DFT results

Calculations on CaZn2P2 in P-3m1 (with r2SCAN cell and atomic positions) with G0W0 from PBE yield a calculated bandgap energy of 1.6 eV.